Calculated properties

According to DFT-PBEsol, scandium at the hafnium position in a sheet of ordered Hf0.5Zr0.5STe (substituted fraction x = 1/6) has a substitution energy of -0.35 eV.

According to MACE-MPA-0 (machine-learned potential), a neutral vacant zirconium site in cubic HfZrMoRh intermetallic in No. 216 (32-atom simulation cell, with respect to the elemental phases) has a defect formation energy of 4.01 eV.